DFT results

rock-salt scandium monosulfide, Pd-on-Sc substitution (Pd_Sc), 1/16 substitution
functional: r2SCAN
density of states N(E) averaged over approximately EF ± 0.4 eV: 0.502 states/eV per atom

PdTe4Ti in P-3m1, neutral Ti-on-Pd antisite defect (Ti_Pd), 24 atoms/cell
functional: rVV10
density of states N(E) averaged over approximately EF ± 0.4 eV: 0.694 states/eV per atom